Task: estimate the r2SCAN result for a neutral scandium vacancy (V_Sc) (next to 1 In, 7 Pd and 6 Sc) in Sc6Pd5In [#12] (24-atom supercell).
Answer: average nearest-neighbor outward relaxation at the defect site 0.039 Å and largest displacement magnitude among host-lattice atoms 0.585 Å

Task: estimate the r2SCAN result for a neutral phosphorus vacancy (V_P) (4-fold site) in RbZn4P3 [#166] (32-atom supercell).
Answer: average nearest-neighbor outward relaxation at the defect site -0.181 Å and largest displacement magnitude among host-lattice atoms 1.496 Å

Q: What does r2SCAN give for a neutral titanium vacancy (Vac_Ti) in TiV2Ir [#131] (32-atom supercell)?
A: The average nearest-neighbor outward relaxation at the defect site is -0.040 Å and the largest displacement magnitude among host-lattice atoms is 0.353 Å.

Task: estimate the r2SCAN result for a neutral selenium vacancy (V_Se) (site 1 of 6) in ordered Mg0.375Cd0.625Se [#6] (32-atom supercell).
Answer: average nearest-neighbor outward relaxation at the defect site -0.316 Å and largest displacement magnitude among host-lattice atoms 0.705 Å